Calculated properties

pre-reaction complex of Pt(acac)2 with (CH3)3CNH2 in the gas-phase protolysis giving Pt((CH3)3CNH)(acac) and Hacac, singlet; Hacac: acetylacetone (enol), acac: acetylacetonate by r²SCAN-D4//ωB97X-D3(BJ) (remark: not checked against measurements) → ΔH(298 K) relative to separated reactants -23.5 kJ/mol
a bilayer of GaSe-type Ga2SSe (Se-Ga-Ga-S from the bottom) on GaS midway between AbbA BccB and AbbA CaaC stacking, sites lettered from the bottom, anions in capitals, strained to a common lattice by LDA (remark: not checked against measurements) → ΔE vs. AbbA BccB stacking 10.92 meV per unit cell, interlayer gap Δz between the interfacial atomic planes 3.221 Å, Δφ (electrostatic potential in vacuum, above minus below) -204.1 mV
reaction Cu(acac)2(g) + SiH4(g) → Cu(s) + SiH3OC(CH3)(CHC(CH3)(O))(g) + CH3CHCH2(g) + 1/2 C2H4(g) + CO2(g), acac: acetylacetonate by ωB97M-V with measured sublimation enthalpies (remark: this method missed its lab check) → heat of reaction at 298 K (ΔH) -0.67 eV
H_i near the a-La2O3/a-SiO2 interface, a-La2O3 side, 5.5 Å from interface 1, nearest neighbors 1 La and 1 O (q = +2), 4 La (q = -1) by r2SCAN (remark: one site in one model; includes a wider rearrangement of the stack; the H stays a proton, with its electrons on the stack's own atoms; not converged with the cell's size; its depth differs with its charge; the same calculation in HSE06 missed its lab check) → U_eff (q = +1) 4.01 eV, U_eff (q = 0) -2.31 eV